Compound; Symmetry; Theory; Computed direct band gap with SOC [eV]
Mo₂AlBi₃O₁₂; C2/c; r2SCAN; 2.95
InHg₂KS₄; I222; r²SCAN+rVV10; 2.20
CaAs₂I₈; P-1; r²SCAN+rVV10; 1.75
K5AuAs2; P63/mmc; r²SCAN+rVV10; 0.67
Bi₂Ag₃RbCs₂; R-3m; r²SCAN+rVV10; 1.47
BaPoTeO₆; P312; r2SCAN; 2.78
K8Bi2Se; Immm; r²SCAN+rVV10; 0.30
HgTlBrF₂; P2₁/m; r²SCAN+rVV10; 2.12